Computed values

Ge diffusion via the O–Si⁴⁺–O path at the SiO2/Si(001) interface (model A, around site 19, ∠Si–O–Si = 144° and 155°) by DFT-HSE06 => formation energy referenced to the atom in crystalline Si 2.91 eV, ΔE of the hop 1.24 eV, Em 1.88 eV
Si hop via Si0–Si2+–O at the (001) Si/SiO2 interface (model A, entry 38, d_Si–Si = 2.34 Å, θ_Si–O–Si = 143°) by PET-MAD (a learned potential) => formation energy referenced to the atom in crystalline Si 4.05 eV, ΔE of the hop 0.471 eV